First-principles data

Task: estimate the rev-vdW-DF2 result for W2S3Te (space group P2/m).
Answer: formation energy from the elements -0.7 eV atom⁻¹